{"compound": "a-SiO2 (4.1 OH/nm²)", "system": "reaction O-H* + HfCl4 → O-HfCl3* + HCl at a full inhibitor layer of acetic acid (bound by AcOH + OH* → C2H3O2* + H2O; 3.4 per nm²), 10 Pa gas pressure, 1.45 nm² cell", "method": "transition-state theory on r2SCAN+rVV10", "remark": "not checked against measurements; one patch of a glass that a learned potential made; the slab has a lower form; with estimated vibrations", "log10 of the site-normalized net reaction rate in s⁻¹ at 150 °C, with competing channels neglected": -0.9, "log10 of the site-normalized net reaction rate in s⁻¹ at 250 °C, with competing channels neglected": 1.1, "log10 of the site-normalized net reaction rate in s⁻¹ at 350 °C, with competing channels neglected": 0.9}